{"compound": "MgCuO2", "space_group": "Cm", "method": "MACE-MPA-0 (machine-learned potential)", "volume [Å^3/atom]": 12}
{"compound": "TaWCSi", "space_group": "C2/m", "system": "-1.2% (001) biaxial strain", "method": "DFT-PBEsol", "computed E_gap [eV]": 0.0}